Simulation summary

- Li3TiS3I in #6: r2SCAN+rVV10 density 3.16 g/cm³, ΔE vs. competing phases 74 meV per atom, atomization energy per atom 4.00 eV per atom
- Cs2AlBS4 in #59: r2SCAN+rVV10 density 3.22 g/cm³, atomization energy per atom 4.25 eV per atom
- YSBr in #59: rev-vdW-DF2 density 3.79 g/cm³, ΔE vs. competing phases 1 meV per atom [measured: density = 3.79 g/cm³ (FeOCl type, X-ray density)]
- K2Hg7 in #164: r2SCAN meta-GGA density 9.30 g/cm³, ΔE vs. competing phases -12 meV per atom, atomization energy per atom 0.80 eV per atom, density of states at the Fermi energy 0.32 per eV per atom
- Li5MgAlSn in R3m, no spin: r2SCAN meta-GGA density 2.33 g/cm³, atomization energy per atom 2.30 eV per atom, density of states at the Fermi energy 0.301 per eV per atom
- Ba8Hf7TiO24 in #99: r2SCAN meta-GGA density 8.02 g/cm³, ΔE vs. competing phases 2 meV per atom, atomization energy per atom 6.96 eV per atom
- SrCaLaN2 in #156: r2SCAN meta-GGA density 4.14 g/cm³, ΔE vs. competing phases 14 meV per atom, atomization energy per atom 4.55 eV per atom, density of states at the Fermi energy 0.17 per eV per atom
- BaAg2S2 in #141: r2SCAN meta-GGA density 5.17 g/cm³, atomization energy per atom 3.81 eV per atom
- K2Ta3Br9 in #12: r2SCAN+rVV10 density 5.53 g/cm³, ΔE vs. competing phases -13 meV per atom, atomization energy per atom 4.18 eV per atom
- As4SeS4 in C2/c: r2SCAN meta-GGA density 3.32 g/cm³, ΔE vs. competing phases 33 meV per atom, atomization energy per atom 3.00 eV per atom
- Cd2GeSe4 in #121: r2SCAN+rVV10 density 5.21 g/cm³, ΔE vs. competing phases 10 meV per atom, atomization energy per atom 3.05 eV per atom
- MgNb2MoH4 in #123: r2SCAN meta-GGA density 6.22 g/cm³, ΔE vs. competing phases 74 meV per atom, atomization energy per atom 3.88 eV per atom, density of states at the Fermi energy 0.22 per eV per atom
- Sr2Pr5Pt7 in Cmcm: r2SCAN+rVV10 density 10.80 g/cm³, ΔE vs. competing phases 16 meV per atom, density of states at the Fermi energy 0.65 per eV per atom
- Ba2CaBr6 in #189: r2SCAN+rVV10 density 4.77 g/cm³, ΔE vs. competing phases 17 meV per atom, atomization energy per atom 4.18 eV per atom
- Zr13Ni3Cu17Al in #1: r2SCAN meta-GGA density 7.68 g/cm³, ΔE vs. competing phases 25 meV per atom, atomization energy per atom 4.87 eV per atom, density of states at the Fermi energy 0.73 per eV per atom
- Y2CF in #166: r2SCAN meta-GGA density 4.84 g/cm³, atomization energy per atom 6.02 eV per atom, density of states at the Fermi energy 0.284 per eV per atom